- AlN, interstitial N (N_{i}), defect charge -3, Cs point symmetry: r2SCAN shortest N–Al bond length at the defect 1.782 Å, net integrated spin magnetization 0 μB
- bare Pt(111), O atom (bonded to 3 Pt of the surface) of reacted N2O (split into N2 (on Pt) and O (on Pt)), coverage 0.94 per nm²: RPBE ΔSCF on r²SCAN+rVV10 geometries (remark: not checked against measurements; other products may be lower) O 1s binding energy shift relative to O bonded to N in gas-phase N2O (work function of the adsorbate-free surface added) -6.03 eV